DFT results

PBEsol run on TaN in P63/mmc finished: Debye characteristic temperature from elastic data = 583.2 K
SevenNet-l3i5 (machine-learned potential) run on ordered Si0.5Ge0.5 in P6_3/mmc finished: Debye characteristic temperature from elastic data = 281.4 K
PBE run on ScY2AlN4 in P-42m finished: Debye characteristic temperature from elastic data = 407.7 K
Stillinger-Weber (force field) run on ordered Cd0.5Zn0.5Se in P3m1 finished: Debye characteristic temperature from elastic data = 263.9 K
PBEsol run on Li2GeMoO6 in R-3 finished: Debye characteristic temperature from elastic data = 732.9 K
r²SCAN run on ordered Ge0.8Si0.2 in R-3m finished: Debye characteristic temperature from elastic data = 410.6 K
LDA run on rock-salt CrN in Fm-3m (remark: not the ground state) finished: Debye characteristic temperature from elastic data = 691.1 K
PBE run on TaWMo2 in Fm-3m finished: Debye characteristic temperature from elastic data = 371.9 K